First-principles data

V₃Cu (Cmmm) was studied in vdW-DF-C09, where its calculated band gap equals 0.0 eV. ordered Mg₀.₅Zn₀.₅Rh₂Ga (P4/mmm) was studied in PBEsol+DMFT, where its calculated band gap equals 0.0 eV.